{"formula": "reduced-density amorphous InGaZnO4 (ρ = 5.53 g cm⁻³)", "case": "Ga atom (neighbours O at 1.79, 1.82, 1.85 and 1.94 Å; nearest metal Ga at 3.01 Å; 2.51 Å from the defect) at interstitial H (charge +1; as a hydroxyl; nearest metals Zn at 2.5 Å, Ga at 2.5 Å, Zn at 2.5 Å, Ga at 2.7 Å and Zn at 3.0 Å)", "xc": "r²SCAN", "remark": "such values missed their lab check; a learned potential made the glass; the sign means little, as η is near 1", "gallium-71 quadrupolar coupling C_Q [MHz]": 19.0, "EFG asymmetry parameter η": 0.91}